Q: What does PBEsol give for TiW2(110) surface (I4/mmm) (11.1 Å slab)?
A: The surface formation energy is 2.9 J/m2.

Q: What does DD-RSH-CAM give for the neutral Ag vacancy (VAg) in AgAs2CsSi (C2/m) (calculated in a cell of 30 atoms)?
A: The computed maximum bandgap in the neighbourhood of the Fermi energy is 0.873 eV and the maximum spin magnetic moment on a single atom is 0.145 μB.

Task: estimate the r2SCAN+D3(BJ) result for As substituting for C (AsC) (next to 3 H) in H6NC2OCl (P21/m) (on 1 of 8 sublattice sites).
Answer: total spin magnetic moment of the cell 1 μB and maximum spin magnetic moment on a single atom 0.218 μB

Task: estimate the PBEsol result for Sb substituting for Ge in Sn2GeSi2 (C2/m) (1 in 6).
Answer: cell parameter a 7.249 Å, lattice parameter b 4.187 Å, c 17.53 Å, doped-site bond distance d_avg, averaged over the 4 nearest neighbours 2.743 Å and volume change per atom 1.553 %

Task: estimate the r2SCAN result for Ag4AuBa5 (P4/mmm).
Answer: enthalpy of formation -0.3 eV/atom

Q: What does PBEsol give for hP6-tungsten diboride(10-10) surface (7.6 Å slab)?
A: The computed electronic band gap is 0.0 eV.

Task: estimate the MGGAC result for CdO (I4/m).
Answer: computed maximum bandgap in the neighbourhood of the Fermi energy 0.785 eV and computed occupied-unoccupied gap 0.785 eV
Experiment gives CdO (Fm-3m) an optical gap of 2.5 eV (direct).

Q: What does BEEF-vdW give for Fe substituting for Co (FeCo) in CoCuO3 (R-3) (on 1 of 8 sublattice sites)?
A: The N(E) within ~0.4 eV of EF is 0.785 states/eV per atom, the spin polarization near the Fermi level is 1.31 % and the maximum spin magnetic moment on a single atom is 1.860 μB.

Task: estimate the r2SCAN result for ordered Ga2.5Al1.5N3As (P3m1).
Answer: cell parameter a 3.338 Å and c 22.33 Å

Task: estimate the LDA result for the neutral Br vacancy (VBr) (15-fold site) in Br2H12Sr7 (P-6) (supercell size: 63 atoms, reference: pure elements) (remark: doubtful: it includes the strain energy of another functional's geometry).
Answer: E_form 4.5 eV

Task: estimate the r2SCAN result for GeRu2Ta(100) surface (I4/mmm) (4.1 Å slab).
Answer: surface formation energy 2.3 J/m2

Q: What does BLYP give for a neutral O interstitial (O_{i}) in Al3CrO8Zn2 (R-3m) (calculated in a cell of 28 atoms)?
A: The total spin magnetic moment of the cell is 6 μB and the maximum spin magnetic moment on a single atom is 2.645 μB.

Q: What does HSE12s+SOC give for O2RbSb (C2/c)?
A: The computed electronic band gap is 3.3 eV.

Task: estimate the HSE06 result for AlMg3Zn(100) surface (C2/m) (10.4 Å slab).
Answer: N(E) within ~0.2 eV of EF 0.270 states/eV per atom

Q: What does HSE06 give for AgAuMg2(110) surface (Fm-3m) (11.5 Å slab)?
A: The N(E) within ~0.2 eV of EF is 0.318 states/eV per atom.

Task: estimate the MACE-MPA-0 (machine-learned potential) result for Al substituting for Be in BeSnPAs (Cc) (1 in 8).
Answer: substitutional energy -0.3 eV

Q: What does WC give for MnN2Sc6Zn (R32) (remark: doubtful: it includes the strain energy of another functional's geometry)?
A: The ΔH_mix relative to Sc3ZnN (R-3c) and Sc3MnN (R-3c) is 12.15 meV atom⁻¹.

Q: What does SevenNet-l3i5+D3(BJ) (machine-learned potential) give for AuI4K5 (I4/mmm)?
A: The enthalpy of formation is -1.4 eV/atom.

Q: What does HSE06 give for the neutral Mg vacancy (VMg) (site 4 of 7) in Mg14NiSn (Amm2) (supercell size: 32 atoms, reference: pure elements) (remark: doubtful: it includes the strain energy of another functional's geometry)?
A: The E_form is 0.7 eV.

Q: What does HSE06 give for Cr substituting for Mo (CrMo) in MoNb4Si3 (C2/c) (on 1 of 4 sublattice sites) (remark: doubtful: it includes the strain energy of another functional's geometry)?
A: The substitutional energy is 1.3 eV.

Q: What does r2SCAN give for Cd substituting for Cu (CdCu) in CsCuS3U (Cmcm) (doped with 25% cadmium)?
A: The N(E) within ~0.4 eV of EF is 0.317 states/eV per atom, the spin polarization near the Fermi level is 99.97 %, the total spin magnetic moment of the cell is 9 μB and the maximum spin magnetic moment on a single atom is 2.252 μB.

Q: What does r2SCAN+D3(BJ) give for a neutral Zr interstitial (Zr_{i}) in ordered ZrBr2.5Cl0.5 (Amm2) (calculated in a cell of 32 atoms)?
A: The computed occupied-unoccupied gap is 0.000 eV.

Task: estimate the PBEsol+D3 result for the (010) surface plane of gallium monoxide (GaO) (Immm) (4.0 Å slab).
Answer: ionization potential 5.6 eV

Q: What does PBEsol give for ScAl2Si2 (P-3m1) (remark: without LO-TO splitting)?
A: The highest optical phonon frequency at Γ is 390 cm-1.